Calculated properties

Calculations on the gas-phase reaction HfCp2Cl2 + SiH(OSiH3)3 → HfHCpCl2 + Si(OSiH3)3(cyclo[CHCHCHCHCH]) (second reactant: a molecular model of a hydride; surface modeled: silica) with PBE0-D3(BJ)//ωB97X-D3(BJ) (remark: not checked against measurements) yield an activation enthalpy at 298 K (from separated reactants, singlet path) of 147.7 kJ/mol. Calculations on one impact of a neutral 35 eV Ar atom on clean Si0.5Ge0.5(100)-p(2×2) surface with buckled dimers (incident along the normal, aimed at a point 0.1 Å from the middle of the widest gap between the top atoms, on a line that passes 0.51 Å from Ge 2.9 Å below the top and 1.52 Å from Ge 4.3 Å below the top, slab at 0 K, depth below the host's uppermost atom (above it counts as negative)) with r2SCAN molecular dynamics (remark: one trajectory, not a mean) yield a gain in potential energy (at 1 fs) of -0.03 eV, a gain in potential energy (at 6 fs) of 0.02 eV, a gain in potential energy (at 11 fs) of 0.31 eV, a gain in potential energy (at 16 fs) of 1.40 eV, a gain in potential energy (at 21.2 fs) of 4.58 eV and a gain in potential energy (at 26.8 fs) of 11.34 eV. With binary-encounter-Bethe (BEB) theory on Hartree-Fock orbitals with an ωB97M-V threshold, we obtain for gaseous TeH(NCO) (name: hydrido(isocyanato)tellurium) (remark: this method missed its lab check) a peak total electron-impact ionization cross section of 8.98 Å². Calculations on a gain peak (mostly the antisymmetric N-C stretch of CH2 bonded to C and N) in the infrared difference spectrum (after less before, reacting groups only, field normal to the surface, 20 cm-1 line width) of the step O-H* + SiMe3(NC4H8) → O-SiMe2(NC4H8)* + CH4 on amorphous SiO2 surface with 4.1 OH groups per nm² (supercell cross-section 1.5 nm²) with r2SCAN+rVV10 (remark: such values missed their lab check in r2SCAN+rVV10; one small patch, and a learned potential made the glass; the product may have lower forms) yield a harmonic wavenumber of 1059 cm-1. Calculations on the gas-phase silylation Ir(acac)(CO)2 + Si2Cl6 → Ir(SiCl3)(CO)2 + SiCl3OC(CH3)(CHC(CH3)(O)) (acac: acetylacetonate) with ωB97X-D3(BJ) (remark: an atom bridges the metal and another atom in the product) yield a reaction entropy at 298 K and 1 bar of 21.0 J/(mol K) and a zero-point contribution to the reaction enthalpy of -2.0 kJ/mol. Calculations on the reaction Al* + 3 F* + CH3SH(g) → Al vacancy + AlF2(SCH3)(g) + HF(g) at a top Al atom (originally bonded to 6 F) on α-AlF3(01-12) at its sixfold-coordinated site (1.92 nm^2 surface supercell) with ωB97M-V//r2SCAN+rVV10 (remark: r2SCAN+rVV10 missed its lab check on which materials etch) yield an overall reaction energy per atom removed of 6.25 eV. Calculations on the reaction Hf* + 4 F* + 2 CH3CN(g) → Hf vacancy + HfF4(CH3CN)2(g) at a top Hf atom (originally bonded to 6 F; already out on the surface, 6.3 Å from its lattice site) on m-HfO2(-111) fluorinated to 18.3 F per nm² (rebuilt surface, 1.31 nm² simulation cell) with rev-vdW-DF2//r2SCAN+rVV10 (remark: not checked against measurements; the surface has many rebuilt forms, and lower ones may exist; the surface is metastable, as it has a lower form) yield an overall reaction energy per atom removed of 0.84 eV. With r²SCAN, we obtain for the point defect Zn(N) in tantalum nitride (space group P-6m2, #187) (remark: not checked against measurements; may not be converged with the cell's size) a solution energy (against bulk Zn and N2) of 9.58 eV. With RPBE, we obtain for a single Pt adatom on bare TiC(100) (unreacted with the surface) (remark: the same calculation in r2SCAN+rVV10 missed its lab check) a binding energy against the free atom (positive if bound) of 3.93 eV. Calculations on the short-circuited Ta(110)/Pca2_1-Hf0.5Zr0.5O2(001)/Ta(110) heterostructure (8 cation planes thick, ordered alloy, bcc Ta strained to fit the film, abrupt single-domain model, polarization counted from cubic fluorite, polarized from bottom to top, with one O moved from the film's outermost layer into the electrode at the top interface, one per 79 Å², neutral cell, planes counted from the interface that the polarization points away from) with r2SCAN+rVV10 (remark: not checked against measurements) yield a mean cation Bader charge in cation plane 7 of 2.66 e and a mean cation Bader charge in cation plane 8 of 2.12 e. With detailed balance with unit sticking on rev-vdW-DF2, we obtain for SiCl2I2 adsorbed on Si-terminated HfSi(210) (axes b < c < a) (remark: this method missed its lab check on binding energies; a pose with a barely broken bond is lower; some starts fell apart, so it may be short-lived) a log10 of the desorption rate constant in s⁻¹ (200 °C) of -6.9, a log10 of the desorption rate constant in s⁻¹ (300 °C) of -2.8 and a log10 of the desorption rate constant in s⁻¹ (400 °C) of 0.1. With HSE06 on r2SCAN geometries, we obtain for a Zn atom (bonded to 4 O; 2.75 Å from the defect) at interstitial H (charge -1; as H on metal; nearest metals Zn at 1.7 Å, Ga at 1.7 Å, Ga at 2.7 Å, Zn at 2.8 Å and Zn at 3.1 Å) in amorphous Ga-Zn oxide (Ga:Zn = 1:2) (remark: such values missed their lab check; a learned potential made the glass; usually not the lowest form at this charge) a quadrupole coupling C_Q of ⁶⁷Zn of -20.5 MHz. With HSE06 on r2SCAN geometries, we obtain for the 108 O atoms in amorphous ternary oxide containing indium and gallium in a mole ratio of 2 to 1 (defect-free quenched configuration #4) (remark: such values missed their lab check; a learned potential made the glass) a mean size of the quadrupole coupling C_Q of ¹⁷O (over all) of 3.53 MHz, a mean size of the quadrupole coupling C_Q of ¹⁷O (over the 43 bonded to 3 metals) of 4.80 MHz and a mean size of the quadrupole coupling C_Q of ¹⁷O (over the 65 bonded to 4 metals) of 2.69 MHz. With ωB97M-V//ωB97X-D3(BJ), we obtain for the gas-phase reaction Si(CH3)2(N(CH3)2)(OCH3) + CH3OH → Si(CH3)(N(CH3)2)(OCH3)2 + CH4 a reaction enthalpy at 298 K of -119.7 kJ/mol, a Gibbs energy of reaction at 100 °C and 1 bar of -109.0 kJ/mol, a Gibbs energy of reaction at 200 °C and 1 bar of -105.4 kJ/mol, a Gibbs energy of reaction at 300 °C and 1 bar of -101.5 kJ/mol and a Gibbs energy of reaction at 400 °C and 1 bar of -97.5 kJ/mol. With r2SCAN on r2SCAN+rVV10 geometries, we obtain for the reaction Nb-O + HF → Nb-F + H-O of one molecule with one Nb-O bond in a-Nb2O5 (representative scissile bond of 1.83 Å, attacked Nb center 5-fold coordinated by O, departing O 2-fold by Nb with a bond angle of 136°) (remark: not checked against measurements; a learned potential made the glass; the search is unsure in glasses with a metal) an energy of the molecule beside the bond before it reacts (relative to the free gas and the empty glass) of -0.42 eV. With r2SCAN+rVV10, we obtain for a Si dangling bond back-bonded to three Si atoms near the HfO2/Si(001) interface (0.7 Å into the Si from interface 2, the lower (001) face of Si against HfO2, total charge 0, reaction: Si-H + NH3 → Si-NH2 + H2) (remark: one path at one site in one model; an end point may not be fully relaxed; more than one step, with one saddle converged; not checked against measurements) an energy of the transition state relative to the neutral passivated site alone and NH3 in the gas of 0.27 eV.